DFT results

We ran r2SCAN ΔSCF on r2SCAN+rVV10 geometries on an O atom (in CO; bonded to C; accepting an H bond from N) of reacted CO (turned into CH2NO (with NH2 from the slab, on Si)) on β-Si3N4(0001) with 6.0 NH2 and 6.0 NH per nm² (coverage 0.67 per nm²) (remark: its lab check passed, but had no case like this; other products may be lower; less sure, as electrons probably drifted into a level that the hole pulls down) and found that its O 1s binding energy (referenced to the vacuum level of the adsorbate-free surface, calibrated to one measured line) is 534.83 eV.

We ran LAK on r2SCAN geometries on an O atom (of a hydroxyl; neighbours Ga at 1.87 Å (which has 4 O), In at 2.14 Å (6 O); H at 1.022 Å; 1.02 Å from the defect) at interstitial H (charge +1; as a hydroxyl; nearest metals Ga at 2.3 Å, Zn at 2.5 Å, Zn at 2.7 Å, In at 2.8 Å and In at 3.5 Å) in amorphous InGaZnO4 (cooled at 270 K/ps) (remark: such values missed their lab check; a learned potential made the glass; includes a lasting rearrangement of the glass) and found that its C_Q(¹⁷O) is 6.24 MHz and its EFG asymmetry parameter η is 0.32.

When the gas-phase reaction Cu(dmae) → Cu + dmae (dmae: 2-dimethylaminoethoxo) is calculated with PBE0-D3(BJ), the reactant Cu-O distance to the leaving group is 1.864 angstrom, the reactant Cu-N distance to the leaving group is 2.062 angstrom, the summed Wiberg-Mayer bond order to the departing ligand is 0.68, the total Bader charge of the departing ligand in the reactant complex is -0.57 e and the vertical electronic dissociation energy (unrelaxed fragments) is 305 kJ/mol.

We ran a collision-limit estimate on ωB97M-V//PBE0-D3(BJ) on the gas-phase reaction Co(guan)3 → Co(guan)2 + guan (guan: N,N'-diisopropyl-2-dimethylamidoguanidinato) (remark: not checked against measurements; the functionals disagree widely; a ground state's spin is unsure) and found that its upper-limit estimate of log10(k_∞ / s⁻¹) at T = 200 °C is 8.9 and its upper-limit estimate of log10(k_∞ / s⁻¹) at T = 300 °C is 11.5.

When Zr(NMe2)4 adsorbed on amorphous SiO2 with 4.1 OH per nm² (coverage 0.69 per nm², intact) is calculated with r2SCAN+rVV10 (remark: one small patch, and a learned potential made the glass; the surface is metastable, as it has a lower form; at best metastable, as a reacted form is lower in r2SCAN+rVV10), the net atoms-in-molecules (Bader) charge on the adsorbate is 0.06 e and the adsorption-induced vacuum level shift is -0.51 eV.

When a Ge DB backed by three Ge atoms near the Ge(001)/GeO2 interface (0.9 Å into the Ge from interface 1, total charge 0, reaction: Ge-H + H2O → Ge-OH + H2) is calculated with r2SCAN (remark: one path at one site in one model; the products have a lower arrangement; not checked against measurements), the energy of the reaction end point, taking the isolated charge-neutral passivated site plus H2O(g) as zero is 0.85 eV.

We ran LDA on monoclinic (P21/c) ZrO2 with Y on 12.5% of the cation sites and Mo on 6.25% of the cation sites (stress-free, one quasi-random Zr26Y4Mo2O64 cell) (remark: not checked against measurements) and found that its computed bandgap (counting any defect levels) is 1.82 eV.

When the electron-attachment-induced fragmentation of vapor-phase TeHBr into TeH⁻ and neutral Br is calculated with r2SCAN-D4//ωB97X-D3(BJ) (remark: not checked against measurements), the reaction threshold energy from thermochemistry at 0 K is 0.08 eV.

When gaseous MoCl3(PMe3)2⁺ (triplet, cation of: trichlorobis(trimethylphosphine)molybdenum) is calculated with ωB97X-D3(BJ), the ZPE correction is 6.417 eV.

When an isolated pair of neutral Ar and Tl atoms (lowest electronic state found) is calculated with scalar-relativistic r2SCAN, the E(next) − E(lowest) for the electron configurations found at R = 2.8 Å is 0.79 eV, the E(next) − E(lowest) for the electron configurations found at R = 3 Å is 0.56 eV and the E(next) − E(lowest) for the electron configurations found at R = 3.25 Å is 0.35 eV.

When the reaction Al-O + HF → Al-F + H-O of one molecule with one Al-O bond in amorphous phase of Al2SiO5 (at one 1.8 Å bond picked as typical, with the attacked Al bonded to 4 O, and the leaving O to 1 Si and 2 Al at angles of 92° and 138° to the bond) is calculated with r2SCAN+rVV10 (remark: a learned potential made the glass; other bonds change too; rough, as the saddle's unstable mode wasn't resolved), the zero-point energy correction to the transition-state energy relative to the free gas and the empty glass is 0.03 eV.

When a periodically ordered alloy containing 1 Sn_Si per 32 Si lattice sites in Si (Fd-3m, no. 227) (neutral Si31Sn cell of symmetry I-43m, in shear on (111) along [11-2], other stresses relaxed) is calculated with r2SCAN, the true shear stress at a shear strain of 1.4% is 0.81 GPa, the true shear stress at a shear strain of 3.5% is 1.96 GPa, the true shear stress at a shear strain of 7% is 3.71 GPa, the true shear stress at a shear strain of 10.5% is 5.18 GPa, the true shear stress at a shear strain of 14% is 6.33 GPa and the true shear stress at a shear strain of 17.5% is 7.17 GPa.

When the reaction Bi (adatom) + Sb (top layer) → Bi (top layer) + Sb (adatom) (an adatom's exchange into the top layer) on clean GaSb(110) (1.58 nm² cell) is calculated with transition-state theory on RPBE//r2SCAN+rVV10 (remark: not checked against measurements), the log₁₀ of the first-order rate constant for barrier crossing at 400 °C, in s⁻¹ is 6.1, the log₁₀ of the first-order rate constant for barrier crossing at 550 °C, in s⁻¹ is 7.3 and the log₁₀ of the first-order rate constant for barrier crossing at 700 °C, in s⁻¹ is 8.1.

When the reaction Hf(acac)3* + F* → Hf vacancy + HfF(acac)3(g) at a top Hf atom (originally bonded to 6 F) on amorphous-phase HfF4 (1.39 nm² cell) is calculated with HSE06-D3(BJ)//r2SCAN+rVV10 (remark: not checked against measurements; a state may be metastable; crowded by its periodic images; includes a rearrangement of the surface; one site of one small amorphous model), the desorption energy (E_des) of the etch product is 3.28 eV.

We ran rev-vdW-DF2 on SiI2OCH(CH3)2* → CH3CH(CH3)O* + SiI2* on the Si-terminated C49-TiSi2(021) surface (a < c < b) (remark: this method missed its lab check) and found that its E_a from the adsorbed reactant is 0.28 eV.

We ran rev-vdW-DF2 on diffusion of the Si self-interstitial along the coincidence interface of Si-terminated CoSi2(111) with two sheets of graphene (matched at 3:7 surface cells, rotated by 10.9°, graphene strained by 0.1% and 0.1%) (remark: the same calculation in r2SCAN missed its lab check; an idealized interface; the defect's lowest form includes an antisite, and might come apart) and found that its migration barrier E_m, [-101] direction is 1.38 eV, its migration barrier E_m, [1-21] direction is 1.38 eV, its migration barrier along the easiest direction, referenced to bulk is -1.24 eV and its migration barrier in the easiest direction minus the bulk's, plus the segregation energy is -2.91 eV.

When the O–O complex (O_i–O_i) in alpha-Al2O3 (charge 0, C2 symmetry, further mode above the host's phonon bands: the only one, largest on an O with 4 Al as neighbours) is calculated with r2SCAN (remark: the structure may be metastable in r2SCAN), the harmonic vibrational frequency is 895 cm-1.

We ran ωB97M-V//ωB97X-D3(BJ) on gaseous Ru(O)H (name: hydridooxoruthenium) (remark: a ground state's spin is unsure) and found that its cation energy change on optimisation from the neutral molecule's geometry is -0.08 eV and its energy change on structural relaxation of the anion after vertical electron attachment is -0.04 eV.

We ran r2SCAN on an In atom (neighbours O at 2.06, 2.10, 2.12, 2.17 and 2.30 Å; nearest metal In at 3.23 Å; 4.41 Å from the defect) at an O vacancy (charge +1; the missing O was bonded to 3 In and 1 Ga; nearest metals In at 1.9 Å, Ga at 2.0 Å, In at 2.7 Å, In at 2.7 Å and In at 3.6 Å) in amorphous In-Ga-Zn-O (In:Ga:Zn = 3:1:1) (remark: not checked against measurements; a learned potential made the glass; this method's Ga and In couplings were 30 to 70% too small in two measured radicals; the isotropic part lacks core polarization; this form is never the stable one in HSE06) and found that its A_iso(¹¹⁵In) is 113 MHz, its ¹¹⁵In A-tensor principal value (smallest by absolute value) is 110 MHz, its middle eigenvalue of the In-115 hyperfine matrix (ordered by magnitude) is 110 MHz and its ¹¹⁵In A-tensor principal value (largest by absolute value) is 120 MHz.

We ran LAK on r2SCAN geometries on a Ga atom (bonded to 4 O at 1.79 to 1.91 Å) in amorphous In-Ga-Zn-O (In:Ga:Zn = 1:3:2) (defect-free, quenched sample 1) (remark: such values missed their lab check; a learned potential made the glass) and found that its quadrupole interaction constant C_Q of the ⁷¹Ga nucleus is 16.8 MHz.

We ran HSE06 ΔSCF on r2SCAN geometries on the metal atom (of those within 4 Å) whose 1s level changes most at an O vacancy (charge +2) in amorphous In-Ga-Zn-O (In:Ga:Zn = 4:2:3) (remark: not checked against measurements; a learned potential made the glass; without the cell's charged background, about 0.2 eV higher per unit of positive charge; some sites aren't minima in HSE06; some sites include a lasting rearrangement of the glass) and found that its average Zn 2p binding energy shift for 11 sites occupied by Zn, with respect to the Zn average in the defect-free film is 0.50 eV, its Zn 2p CLS (min. of 11 Zn sites, site BE minus average Zn BE in the defect-free film) is -0.24 eV, its shift in Zn 2p core-electron binding energy (ΔCEBE) from the Zn average of the film without defects, maximum of 11 zinc sites is 1.15 eV, its average Zn 2p binding energy shift of the 3 Zn atoms coordinated by 3 O, with respect to the Zn average in the defect-free film is 0.64 eV and its average Zn 2p binding energy shift of the 8 Zn atoms coordinated by 4 O, with respect to the Zn average in the defect-free film is 0.45 eV.

We ran r2SCAN+rVV10 on Al at an interstitial site (Al_i) in 2H-MoTe2 and found that its Bader charge of the Al atom in charge state +2 is 1.67 e and its Bader charge of the Al atom in charge state +1 is 1.45 e.

When a Pca2_1 HfO2 (111) slab in vacuum (5 cation layers) (polar axis c, with 2 × (O replaced by NH) on each face per 45 Å² cell) is calculated with r2SCAN+rVV10 (remark: not checked against measurements), the average Bader charge per cation in cation layer 1 from the P+ surface is 2.60 e, the average Bader charge per cation in cation layer 2 from the P+ surface is 2.66 e, the average Bader charge per cation in cation layer 3 from the P+ surface is 2.65 e, the average Bader charge per cation in cation layer 4 from the P+ surface is 2.63 e and the average Bader charge per cation in cation layer 5 from the P+ surface is 2.62 e.

When the gas-phase dissociative ionization e⁻ + Ru(allyl)Br(CO)3 → Ru(allyl)(CO)3 + Br⁺ + 2 e⁻ is calculated with ωB97M-V//ωB97X-D3(BJ) (remark: not checked against measurements), the reaction threshold energy from thermochemistry at 0 K is 14.67 eV.

We ran transition-state theory on r2SCAN+rVV10 on the reaction [C6H5N]H* + MoO2Cl2 → [C6H5N]MoO2Cl* + HCl at a full inhibitor layer of aniline (bound by aniline + OH* → C6H6N* + H2O; 2.3 per nm²), less one molecule per cell, on hydroxylated ZrO2(-111) in the monoclinic phase, with 4.5 bridging OH/nm² (1.33 nm² cell, gas at 10 Pa) (remark: not checked against measurements; an upper limit; with estimated vibrations) and found that its decadic logarithm of the reaction probability per incident molecule at 400 °C is 0.0.

We ran LDA on BaSnO3 (perovskite) ((001) film at +1% biaxial strain, space group Fmmm, pseudocubic axes a ≤ b, single domain at 0 K and fixed strain) (remark: not checked against measurements; its symmetry isn't settled) and found that its Tr(ε_static)/3 is 21.0, its total (electronic + ionic) out-of-plane dielectric constant is 19.3, its static dielectric constant ε_0 in the a direction is 21.5, its zero-frequency dielectric constant for E ∥ b is 22.2 and its static relative permittivity along the c axis is 19.3.

We ran r2SCAN+rVV10 on the reaction Hf(NMe2)4 → Hf(NMe2)3* + NMe2* (Hf(NMe2)4 = tetrakis(dimethylamido)hafnium) at a full inhibitor layer of bis(dimethylamino)dimethylsilane (bound by SiMe2(NMe2)2 → SiC4H12N* + C2H6N*; 1.3 per nm²) on pristine W(110) (1.48 nm² cell) (remark: not checked against measurements; the inhibitors move aside, over an unknown barrier) and found that its energy of the adsorbed products relative to the separated reactants is 0.93 eV.

When diffusion of interstitial Ru in WN (Pm-3m, no. 221) is calculated with PBEsol on r2SCAN geometries (remark: not checked against measurements; a lower path may be missing), the 3D migration barrier is 5.07 eV and the dissolution energy of Ru at the rate-limiting saddle point (reference: bulk ruthenium) is 6.72 eV.

We ran r2SCAN+rVV10//rev-vdW-DF2 on the (111) surface of HfSi (Pnma) (outer planes as cut: Si/Hf/Hf/Si at depths of 0.0/0.3/0.6/0.9 Å, axes: 6.9 × 3.8 × 5.2 Å) (remark: not checked against measurements) and found that its work function Φ is 4.12 eV.

We ran PBEsol on rescaled r2SCAN geometries on a free-standing 1.12 nm thick (110) film of Mo (Im-3m) (5 atomic layers, with 7.1 N atoms/nm² adsorbed in an ordered layer on the top face, 300 K, current along [001]) (remark: not checked against measurements) and found that its ballistic conductance per unit width for a Fermi level shift of -0.2 eV is 14.9 G₀/nm, its ballistic conductance per unit width for a Fermi level shift of -0.1 eV is 14.1 G₀/nm, its ballistic conductance per unit width for a Fermi level shift of +0.1 eV is 12.1 G₀/nm and its ballistic conductance per unit width for a Fermi level shift of +0.2 eV is 12.8 G₀/nm.

We ran PBE0-D3(BJ)//ωB97X-D3(BJ) on the product complex of the gas-phase oxygen transfer WO2Cl2 + CO → WOCl2 + CO2 (singlet) (remark: not checked against measurements; strong spin-orbit coupling is left out) and found that its H − H(separated reactants) at 298 K is 36.9 kJ/mol.

When C2/m β-Ga2O3 with 1.67% F substitution on the O sublattice (9.5×10²⁰ dopants/cm³) (periodic array of neutral dopants, site beside 3 Ga (1 of them tetrahedral), at the undoped r2SCAN lattice, site symmetry m, no spin-orbit coupling) is calculated with r2SCAN (remark: not checked against measurements; another form is close in energy, and other methods may prefer it), the E_F − E_C (rigid-band approximation, undoped host at the same electron concentration) is 1.043 eV and the rigid-band density of states at the Fermi level of the undoped host at the same electron concentration is 1.7e+21 per eV per cm³.